Calculated properties

We ran PBE barriers and bonds in kinetic Monte Carlo on the Au/Pd(100) system at a strain of +2%, a growth temperature of 325 K and a deposition flux of 0.001 monolayers/s and found that its decimal logarithm of the island density per square centimetre is 12.23 and its uncovered fraction of the seed surface after depositing 1 ML is 1.01 %.

When Cu/Pd(100) grown at 300 K with a flux of 0.02 ML s⁻¹ is calculated with PBE barriers and bonds in kinetic Monte Carlo, the decimal logarithm of the island density per square centimetre is 13.29 and the uncovered fraction of the seed surface after depositing 1 ML is 0.440 %.